DFT results

Calculations on ZrSi3O8 (space group Fmm2) (-3% uniaxial strain along [001], other dimensions held) with DFT (PBE) yield a mean distance to the nearest neighbour of 1.638 Å, a shortest distance from O to its first shell of neighbours of 1.607 Å and a longest distance from O to its first shell of neighbours of 1.623 Å. Calculations on Ti3Ni4 (space group R-3) (+1.12% shear strain between [11-20] and [1-100]) with r2SCAN meta-GGA yield a mean distance to the nearest neighbour of 2.431 Å, a shortest distance from Ti to its first shell of neighbours of 2.420 Å and a longest distance from Ti to its first shell of neighbours of 2.910 Å. Calculations on Li2Fe2PAs (space group P4mm) with DFT (PBEsol) yield a volume of 13.7 Å³/atom. Calculations on zincite (ZnO) with DFT (PBEsol) (remark: doubtful) yield a mean electronic relative permittivity of 5.634 and a long-wavelength refractive index (mean over directions) of 2.374. Experiment gives it an electronic permittivity of 3.72 (wurtzite, low temperature) and a refractive index of 2.029 (wurtzite, one of two listed values).